Ag3IrCl6F2 in C2/m
functional: r2SCAN
saturation magnetization: 0.090 T
DOS spin polarization at EF: -79 %